LuWO4 (P2/c, No. 13); HSE06; K_HSE06: 170 GPa; shear modulus calculated with the HSE06 hybrid functional: 72 GPa; modulus of elasticity (HSE06): 188 GPa
NaZn2InTe4 (I-42m); HSE06; K_HSE06: 36 GPa; shear modulus calculated with the HSE06 hybrid functional: 13 GPa; modulus of elasticity (HSE06): 34 GPa
Bi8Se3 (R-3m, No. 166); HSE06+D3; K_HSE06: 51 GPa; shear modulus calculated with the HSE06 hybrid functional: 32 GPa; modulus of elasticity (HSE06): 80 GPa; Pugh's ratio B/G: 1.57; G_min: 18.3 GPa
V4O7 (P-1); HSE06; K_HSE06: 223 GPa; shear modulus calculated with the HSE06 hybrid functional: 99 GPa; modulus of elasticity (HSE06): 259 GPa
CaCdZn2Te4 (I-42m, No. 121); HSE06; K_HSE06: 38 GPa; shear modulus calculated with the HSE06 hybrid functional: 12 GPa; modulus of elasticity (HSE06): 32.2 GPa
Ruddlesden-Popper Sr3Fe2O6 (I4/mmm, No. 139); HSE06; K_HSE06: 120 GPa; shear modulus calculated with the HSE06 hybrid functional: 59 GPa; modulus of elasticity (HSE06): 153 GPa
wurtzite HgS; HSE06; K_HSE06: 58 GPa; shear modulus calculated with the HSE06 hybrid functional: 18 GPa; modulus of elasticity (HSE06): 49 GPa; vs measured: HgS (phase not stated): bulk modulus = 68.6 GPa
MgPt3O6 (Cmmm, No. 65); HSE06; K_HSE06: 222.1 GPa; shear modulus calculated with the HSE06 hybrid functional: 88 GPa; modulus of elasticity (HSE06): 233 GPa
BiGaO3 (Pcca, No. 54); HSE06; K_HSE06: 89 GPa; shear modulus calculated with the HSE06 hybrid functional: 43 GPa; modulus of elasticity (HSE06): 110 GPa
Mg3HgTe4 (P-43m, No. 215); HSE06; K_HSE06: 38 GPa; shear modulus calculated with the HSE06 hybrid functional: 14 GPa; modulus of elasticity (HSE06): 37 GPa
CuPt-ordered GaAlAs2; HSE06; K_HSE06: 74.2 GPa; shear modulus calculated with the HSE06 hybrid functional: 46 GPa; modulus of elasticity (HSE06): 114 GPa
YP5 (P21/m, No. 11); HSE06; K_HSE06: 71 GPa; shear modulus calculated with the HSE06 hybrid functional: 47 GPa; modulus of elasticity (HSE06): 116 GPa